Computed values

When Zr5N4 (space group I4/m) is calculated with r2SCAN (remark: doubtful), the enthalpy of formation is -1.81 eV/atom.
We ran HSE06 on Pb5SSe4 (space group C2/m) and found that its enthalpy of formation is -0.60 eV/atom.
We ran SevenNet-0 (machine-learned potential) on La2NAs (space group P4/nmm) and found that its enthalpy of formation is -1.43 eV/atom.
We ran rVV10 on CoSbSe4 (space group C2/m) and found that its enthalpy of formation is -0.18 eV/atom.
When NbIrSi (space group F-43m) is calculated with PBEsol, the enthalpy of formation is -0.72 eV/atom.
When ScSeO (space group P-1) is calculated with HSE06, the enthalpy of formation is -2.42 eV/atom.
When Mg2AgBr5 (space group Cmcm) is calculated with PBEsol, the enthalpy of formation is -1.21 eV/atom.
When Ba2SrSn3O9 (space group Cmmm) is calculated with r2SCAN (remark: doubtful: it includes the strain energy of another functional's geometry), the enthalpy of formation is -2.49 eV/atom.
We ran optB88-vdW on SrPdAuAsSb (space group P4/nmm) and found that its enthalpy of formation is -0.65 eV/atom.
We ran PBEsol on V2SiGe (space group Pmc21) and found that its enthalpy of formation is -0.29 eV/atom.
We ran MS-PBEl on K2TiWN4 (space group I-4) and found that its enthalpy of formation is -0.72 eV/atom.
When Sc4SnSb2Se (space group I-42m) is calculated with SCAN+rVV10 (remark: doubtful: it includes the strain energy of another functional's geometry), the enthalpy of formation is -0.60 eV/atom.
When SrCaPb2Te4 (space group Imma) (Imma order with 62% unlike pairs) is calculated with r2SCAN, the enthalpy of formation is -1.23 eV/atom.
We ran r2SCAN on TiTaO4 (space group P2/c) and found that its enthalpy of formation is -3.14 eV/atom.
We ran LDA on Ni2Cu (space group Immm) and found that its enthalpy of formation is 0.04 eV/atom.
When NbPtNi2Al4 (space group R3m) is calculated with HSE06, the enthalpy of formation is -0.65 eV/atom.
We ran r2SCAN on Hg8SSe7 (space group P3m1) and found that its enthalpy of formation is -0.23 eV/atom.
We ran PBEsol on RuWMoO8 (space group Cm) and found that its enthalpy of formation is -1.77 eV/atom.
We ran r2SCAN on K3RbMgP2 (space group R3m) and found that its enthalpy of formation is -0.45 eV/atom.
We ran PBEsol on Zn2SSe (space group P-4m2) and found that its enthalpy of formation is -0.73 eV/atom.
We ran rev-vdW-DF2 on ReSSe (space group Cm) and found that its enthalpy of formation is -0.31 eV/atom.
When Sn2MgO3 (space group P21/m) is calculated with rev-vdW-DF2, the enthalpy of formation is -1.78 eV/atom.
We ran rev-vdW-DF2 on ZnSc2GeO6 (space group P-3m1) and found that its enthalpy of formation is -2.38 eV/atom.
We ran PBEsol on CdZnSnO4 (space group P2/m) and found that its enthalpy of formation is -1.46 eV/atom.